H/Si(001)-(2×1), band of the wag of SiH2 bonded to two Si (one mode per cell) at the reacting site before the step H* + H* → H2(g) (with both atoms from the first of two neighbouring top atoms that aren't dimerised (SiH-H and GeH-H); each site atom also has an outer H), 2.4 nm² surface cell | PBEsol (remark: not checked against measurements) | infrared band strength per cell for out-of-plane polarisation: 0.0 km/mol
ligand-exchange channel of the gas-phase TiBr<sub>4</sub> + SiH<sub>3</sub>N(CH<sub>3</sub>)<sub>2</sub> reaction leading to Ti(N(CH<sub>3</sub>)<sub>2</sub>)Br<sub>3</sub> + SiH<sub>3</sub>Br | ωB97X-D3(BJ) | Δ<sub>r</sub>S(298 K, 1 bar): 7.5 J/(mol K) | ΣZPE(products) − ΣZPE(reactants): -1.1 kJ mol⁻¹